Simulation summary

We ran r2SCAN meta-GGA on Ir3La2P4Rh (space group P-4m2) and found that its ρλ product along the least favorable axis is 39.3 ×10⁻¹⁶ Ω m² and its spin polarization P of the electric current is -5 %.